Calculated properties

According to PBEsol+U+V (U and V by linear response), MnSn2O6 (P42/mnm) (element: Mn) has a largest magnetic moment on any atom calculated with PBEsol+U+V of 2.84 μ_B.
At the PBEsol+U+V (U and V by linear response) level, alpha-V2O5 (No. 59) (element: V) shows a largest magnetic moment on any atom calculated with PBEsol+U+V of 0.00 μ_B.
At the PBEsol+U+V (U and V by linear response) level, the lead magnesium nickel oxide PbMg7Ni16O32 (No. 5) (element: Ni) shows a largest magnetic moment on any atom calculated with PBEsol+U+V of 1.66 μ_B.
At the PBEsol+U+V (U and V by linear response) level, CaNiVO(PO4)2 (No. 62) (element: V) shows a largest magnetic moment on any atom calculated with PBEsol+U+V of 1.72 μ_B.